DFT results

According to r2SCAN+rVV10//rev-vdW-DF2, the reaction Mo((CH3)3CN)2Cl2* + Si* → Mo((CH3)3CN)2Cl* + SiCl* on Mo(110) (remark: the same calculation in rev-vdW-DF2 missed its lab check) has an activation energy E_a (reference: reactants adsorbed separately) of 1.11 eV.